DFT results

Formula; Space group; System; Functional; Remark; Surface energy γ [J m-2]
Fe8Al2Si; C2/m; (100) slab, 15.0 Å thick film; HISS; doubtful: it includes the strain energy of another functional's geometry; 1.30
YAlN2; Pna21; (100) slab, 11.9 Å thick film; optB88-vdW; doubtful: it includes the strain energy of another functional's geometry; 1.70
CaPtAl4; Cmcm; (110) surface, 12.1 Å film; PBEsol; -; 1.37
Ag2CdGeSe2Te2; Fmm2; (110) slab, 6.1 Å thick film; LDA; doubtful: it includes the strain energy of another functional's geometry; 0.55
TaRu5Si4; P4/mmm; (110) slab, 6.2 Å thick film; PBEsol; -; 2.26
CrCoPt2; I4/mmm; (100) slab, 3.7 Å thick film; optPBE-vdW; not the ground state; 2.28
LaZnPO; P4/nmm; (101) slab, 3.6 Å thick film; PBEsol; -; 0.77
VZnGa2; I-4m2; (100) slab, 9.1 Å thick film; HSE06; doubtful: it includes the strain energy of another functional's geometry; 1.27